Simulation summary

Formula, Space group, System, Theory, Remark, Ballistic conductance per unit width for a Fermi level shift of -0.2 eV [G₀/nm], Ballistic conductance per unit width for a Fermi level shift of -0.1 eV [G₀/nm], Ballistic conductance per unit width for a Fermi level shift of +0.1 eV [G₀/nm], Ballistic conductance per unit width for a Fermi level shift of +0.2 eV [G₀/nm]
Al3Zr, #139, "isolated 1.22 nm thick (101) slab, D023 structure, 25 atomic layers, both faces Al-terminated and cut 0.49 Å above the next Al layer, 300 K, current along [1-1-1]", PBEsol + non-self-consistent spin-orbit coupling on rescaled r2SCAN geometries, not checked against measurements, 4.53, 4.47, 4.07, 3.90